First-principles data

a free-standing (101) slab of tetragonal (P42/nmc) HfO$_{2}$ with 8 cation layers (each surface loses 4 O per 45 Å² cell and gains 2 F per O lost, hkl referred to a 3.6 × 3.6 × 5.2 Å cell) was studied in r2SCAN+rVV10 (remark: not checked against measurements; it may have no barrier to the lower form; only metastable), where its interlayer spacing between cation layers 1 and 2 (numbered from the surface with the higher vacuum level) equals 3.081 angstrom, its interlayer spacing between cation layers 2 and 3 (numbered from the surface with the higher vacuum level) equals 2.965 angstrom, its interlayer spacing between cation layers 3 and 4 (numbered from the surface with the higher vacuum level) equals 2.939 angstrom, its interlayer spacing between cation layers 4 and 5 (numbered from the surface with the higher vacuum level) equals 2.941 angstrom, its interlayer spacing between cation layers 5 and 6 (numbered from the surface with the higher vacuum level) equals 2.941 angstrom and its interlayer spacing between cation layers 6 and 7 (numbered from the surface with the higher vacuum level) equals 2.982 angstrom.